Crystal & Symmetry & Case & Theory & Remark & Mean electron effective mass [m_e] \\
\hline
OF2 & Pnma & pressure: 8 GPa & r2SCAN+D3(BJ) & doubtful & 1.48 \\
ZrMgSi2O7 & C2 & - & r²SCAN & - & 1.50 \\
TiMn2ZnO6 & R3 & ε_biax = +1.5% in the (0001) plane & r2SCAN+rVV10 & doubtful & 2.34 \\
AgBC4N4 & P-43m & +1.6% uniaxial strain along [001], other dimensions held & GGA-PBEsol & - & 2.74 \\